Calculated properties

In1 Nb6 Sn1 in Amm2 by r²SCAN => L* value 78, CIELAB a* (+ red, − green) 2, b* 2, C*$_{ab}$ 2
Al5Si in Cmmm by r²SCAN => L* value 95, CIELAB a* (+ red, − green) -1, b* -1, C*$_{ab}$ 2
Co2 Cr1 Os1 in Cmcm by r²SCAN => L* value 86, CIELAB a* (+ red, − green) 0.00, b* 1, C*$_{ab}$ 1
Cu1 La1 Ni1 Zn1 in R3m by r²SCAN => L* value 81, CIELAB a* (+ red, − green) 0.00, b* 4, C*$_{ab}$ 4
Pd1 Rh1 Ta6 in Pm$\bar{3}$ by r²SCAN => L* value 84, CIELAB a* (+ red, − green) -1, b* -3, C*$_{ab}$ 3
YMg3Zn4 in P4/mmm by r²SCAN => L* value 86, CIELAB a* (+ red, − green) 0.00, b* 1, C*$_{ab}$ 1
Cu6 Pd5 Pt1 in Cmmm by r²SCAN => L* value 82, CIELAB a* (+ red, − green) 0.00, b* 4, C*$_{ab}$ 4
N1 Pd1 Ti3 in Imma by r²SCAN => L* value 76, CIELAB a* (+ red, − green) 3, b* 2, C*$_{ab}$ 3